1. interstitial O in a stack with an a-HfO₂ dielectric, TiN(001) top and bottom electrodes and 5.2 extra O per nm², 1.8 Å from the outermost atomic plane of the electrode at interface 2, 8.6×10¹³ cm⁻²: r2SCAN (remark: one site in one model; the defect moves or rebonds away from this site; includes a wider rearrangement of the stack; only its sign was checked against measurements) change in electron barrier height, ΔΦB,n (positive = higher EWF) 0.22 eV